First-principles data

1. Eu2NF2 [P-3m1]: r²SCAN+U energy of the trivalent state relative to the divalent state -0.01 eV per ion, divalent-to-trivalent volume collapse 12.4 %
2. TlEuSe2 [R-3m]: r²SCAN+U energy of the trivalent state relative to the divalent state -0.52 eV per ion, divalent-to-trivalent volume collapse -2.1 %
3. CuIrEu [Imma]: r²SCAN+U energy of the trivalent state relative to the divalent state 0.29 eV per ion, divalent-to-trivalent volume collapse 3.7 %
4. ZrYb2S4 [Cmmm]: r²SCAN+U energy of the trivalent state relative to the divalent state 0.66 eV per ion, divalent-to-trivalent volume collapse 11.4 %